In3W4Se11 (No. 143) / vdW-DF3-opt2 / mass density: 7.73 g cm⁻³ / energy above the convex hull of competing phases: 44 meV/atom